At the r2SCAN level, H solute at the Σ9 (114)[1-10] STGB in bcc W (interstitial occupancy, solute areal density of 4.69×10¹⁴ cm⁻²) shows a shortest H-W distance of 1.96 Å, a Bader charge of the H solute of -0.43 e and an expansion normal to the boundary, relative to the clean one of 0.07 Å.